| Crystal | Space group | Case | Functional | Theoretical E_gap [eV] |
|---|---|---|---|---|
| In3AlN2SbP | Cm | - | HSEsol+SOC | 0.00 |
| RbK₂TlBr₄ | P2/m | - | HSE06 | 4.67 |
| YCo2NiB | P4/mmm | on the lattice of YRh2NiB | r²SCAN+rVV10 | 0.00 |
| La₂YScO₆ | P1 | - | HSE06 | 5.78 |
| RbCa₂O₆At | R3̄ | same cell size and shape as RbSr₂O₆At | HISS+SOC | 3.83 |
| RbIrS2 | R3m | - | HSE06 | 2.33 |
| SrZn₂Bi₂ | P3̄m1 | - | HSE06 | 0.00 |
| SrMg₂In₃Pd₂ | Cm | - | optPBE-vdW | 0.00 |